Calculated properties

Calculations on monoclinic SiH$_{3}$F (fluorosilane) (P2$_{1}$/c) (under +0.75% shear between [001] and [010]) with HSE06+D3 yield a mean distance to the nearest neighbour of 1.504 Å, a shortest distance from H to its first shell of neighbours of 1.472 Å and a longest distance from H to its first shell of neighbours of 1.474 Å.

Calculations on NiO (I4/mmm) (spins up-up-down) with rev-vdW-DF2 yield a mean distance to the nearest neighbour of 2.075 Å.